First-principles data

| Formula | Symmetry | Functional | Remark | Result |
|---|---|---|---|---|
| tetragonal Fe₅AgSe₂ | P4/mmm | r2SCAN+rVV10 | - | formation energy per atom 0.08 eV atom⁻¹ |
| monoclinic Sn₂PO₄ | C2 | r2SCAN+rVV10 | - | first-step weight loss due to O₂ release 19.3 % |
| triclinic B₂TeS₂ | P1̄ | r2SCAN+rVV10 | - | total magnetic moment per atom 0.00 Bohr magnetons per atom |
| LaTiSbS6 | Cmc21 | r2SCAN+rVV10 | - | formation energy per atom -1.19 eV atom⁻¹ |
| cubic Co₂AlGe | Fm3̄m | r2SCAN | - | bulk modulus 197 GPa |
| triclinic V₃W₅Cu₂ | P1̄ | r2SCAN | - | formation energy per atom -0.05 eV atom⁻¹ |
| orthorhombic CuAuSe | Cmcm | r2SCAN+rVV10 | - | total magnetic moment per atom 0.00 Bohr magnetons per atom |
| trigonal Mn₇Al₁₉(011̄1) slab | P3̄m1 | r2SCAN | - | surface energy per unit area 1.46 J/m^2 |
| cubic MnGa₃As₄(2 2 1) slab | P4̄3m | r2SCAN | - | surface energy per unit area 0.77 J/m^2 |
| Zn3SnSe5 | Pmma | r2SCAN+rVV10 | - | formation energy per atom -0.58 eV atom⁻¹ |
| hexagonal LaYb₂N₃ | P6₃/mmc | r2SCAN | the magnetic order is undecided | maximum on-site magnetic moment 0.75 μB; magnetization 0.00 T; absolute DOS spin polarization at EF 0.00 %; energy gain of the FM state over the most stable alternative spin configuration -4 meV per magnetic atom |
| MgAl4V3B4O16 | P21/m | r2SCAN+U | - | calculated E_gap 3.38 eV |
| rhombohedral Ra₂LaTaO₆ | R3̄ | r2SCAN | - | cell volume per atom 16.8 Å3/atom |
| monoclinic MnPO₄ | C2/c | r2SCAN+U | - | cell volume per atom 11.0 Å3/atom |
| tetragonal ZnBe₃O₄ | I4̄2m | r2SCAN | - | bulk modulus 202 GPa |
| Pb6CuTi5O17 | P4mm | r2SCAN+rVV10 | - | maximum on-site magnetic moment 0.65 μB; magnetization 0.00 T; energy gain of the FM state over the most stable alternative spin configuration -5 meV per magnetic atom |